{"formula": "bare MgO(100)", "case": "surface Mg atom (bonded to H and 5 O; level with the adsorbate-free surface's top heavy atom) beside intact adsorbed SiH2(NEt2)2, coverage 0.57 per nm²", "xc": "r²SCAN ΔSCF on r²SCAN+rVV10 geometries", "remark": "its lab check passed, but had no case like this; its calibration, in a metal, may not carry over", "Mg 2p3/2 BE (vs. E_vac of the adsorbate-free surface, one-point calibration to experiment) [eV]": 53.69}